Computed values

Q: What does r2SCAN+rVV10 give for RbInSnBr6 (space group P312)?
A: The band centre from the valence band top (filled shells, Sn 5s) is -4.68 eV, the electrons per atom (filled shells, Sn 5p) is 1.4, the electrons per atom (filled shells, Br 4p) is 5.4 and the band centre from the valence band top (filled shells, Br 4p) is -2.11 eV.

Task: estimate the r²SCAN result for CaMg4Si2 (space group P42/mnm).
Answer: plasma frequency 3.00 eV, rms Fermi velocity 4.71 ×10⁵ m/s, resistivity times mean free path 27.9 ×10⁻¹⁶ Ω m², lowest plasma frequency 2.67 eV, highest plasma frequency 3.15 eV and resistivity times mean free path along best axis 26.2 ×10⁻¹⁶ Ω m²

Task: estimate the r²SCAN result for CuSbSe (space group Pnma).
Answer: volume 24.8 Å³/atom

Task: estimate the r²SCAN result for La4Cd2TlIn (space group R-3m).
Answer: states at the Fermi level per eV per atom of its element (In 5p) 0.13

Q: What does r2SCAN+rVV10 give for Be2ICl3 (space group Cm)?
A: The calculated least direct gap is 5.85 eV and the calculated band gap with spin-orbit coupling is 5.71 eV.

Task: estimate the r²SCAN result for Ag(BF4)3 (space group R3c).
Answer: nearest neighbours (B–F) 1.33 Å and nearest neighbours (Ag–F) 2.11 Å

Task: estimate the r²SCAN result for Hf6Fe5Zn (space group Immm).
Answer: mean Bader basin volume (Hf) 14.3 Å³, mean Bader basin volume (Fe) 17.6 Å³ and mean Bader basin volume (Zn) 16.9 Å³

Q: What does r²SCAN give for CaScPt2Al (space group I-4m2)?
A: The interband ε2 (3 eV) is 8.5 and the interband ε2 (5 eV) is 6.1.

Q: What does r²SCAN give for Sc2NiSe (space group Cmcm)?
A: The energy of formation is -1.12 eV/atom.

Q: What does r²SCAN give for Mg2GaAs (space group R-3m)?
A: The permittivity at 633 nm (ε1) is 8.0 and the permittivity at 633 nm (ε2) is 7.8.

Q: What does r²SCAN give for SrMg3 (space group Fm-3m)?
A: The unscreened plasma energy of free electrons is 4.48 eV, the lowest plasmon is 9.95 eV, the plasmonic quality −ε1/ε2 at 633 nm is 0.57, the sunlight absorbed by an opaque piece is 32 %, the daylight through a 10 nm film is 25 % and the mean interband ε2 from 800 to 2500 nm is 34.

Task: estimate the r²SCAN result for Cu7Se2S2 (space group Cmmm).
Answer: resistivity times mean free path along worst axis 31.6 ×10⁻¹⁶ Ω m²

Task: estimate the r²SCAN result for Li4TiIrO6 (space group C2).
Answer: electrons per atom (filled shells, Ti 3d) 2.0, band centre from the valence band top (filled shells, Ti 3d) -4.73 eV, electrons per atom (filled shells, Ir 5d) 6.7, band centre from the valence band top (filled shells, Ir 5d) -3.76 eV, electrons per atom (filled shells, O 2p) 5.1 and band centre from the valence band top (filled shells, O 2p) -4.03 eV

Task: estimate the r2SCAN+rVV10 result for BiZnO2F (space group P21/m).
Answer: bulk over shear modulus 2.02, longitudinal sound speed 3.42 km/s, transverse sound speed 1.87 km/s, mean sound speed 2.08 km/s, Debye temperature 255 K and minimum lattice thermal conductivity 0.67 W/(m K)

Task: estimate the r2SCAN+rVV10 result for C16H8I2N2O2 (space group P21/c).
Answer: quadrupole coupling size (N) 3.56 MHz, highest NQR line (N) 2.99 MHz, field gradient Vzz (I) 108 ×10²¹ V/m², field gradient's asymmetry (I) 0.05, quadrupole coupling size (I) 1800 MHz and highest NQR line (I) 540 MHz

Q: What does r2SCAN+rVV10 give for C14H11KO4 (space group C2/c)?
A: The elastic constant (C44) is 2.8 GPa, the elastic constant (C55) is 10.4 GPa, the elastic constant (C66) is 2.5 GPa, the elastic constant (C15) is 8.4 GPa, the elastic constant (C25) is 1.3 GPa and the elastic constant (C35) is 2.5 GPa.

Q: What does r²SCAN give for Tl2UPuO6 (space group Fm-3m)?
A: The nearest neighbours (U–O) is 2.09 Å, the nearest neighbours (Pu–O) is 2.24 Å and the nearest neighbours (Tl–O) is 3.06 Å.

Task: estimate the r²SCAN result for Sc3Pd2Zn4 (space group C2/m).
Answer: absorption of a small sphere in water (400 to 700 nm) 19 μm²/μm³ and absorption of a small sphere in water (700 to 1350 nm) 5.6 μm²/μm³

Q: What does r²SCAN give for Cu3AuS2 (space group R-3m)?
A: The energy above hull is 99 meV/atom, the cohesive energy is 3.63 eV/atom, the density is 5.99 g/cm³ and the formation energy with spin-orbit coupling is -0.117 eV/atom.

Q: What does r²SCAN give for Pd8BiSb2 (space group P-1)?
A: The calculated band gap is 0.00 eV.

Q: What does r²SCAN give for Zr3PtC (space group Imma)?
A: The nearest neighbours (Zr–C) is 2.29 Å and the nearest neighbours (Zr–Pt) is 2.64 Å.

Q: What does r2SCAN shifted to the HSE06 gap give for Ag2HgGeSeS3 (space group Cm)?
A: The refractive index at long wavelengths is 2.75, the electronic permittivity is 7.55, the refractive index at 589 nm is 2.94, the birefringence at long wavelengths is 0.079, the birefringence at 589 nm is 0.158 and the onset of direct absorption at 1 per μm is 1.10 eV.

Task: estimate the r²SCAN result for CaPt2Al9 (space group I41/amd).
Answer: absorption of a small sphere in water (400 to 700 nm) 11 μm²/μm³ and absorption of a small sphere in water (700 to 1350 nm) 2.9 μm²/μm³

Q: What does r2SCAN+rVV10 give for SnF2 (space group P-3m1)?
A: The hole mass (in the ab plane) is 1.6 m_e and the hole mass (along c) is 6.1 m_e.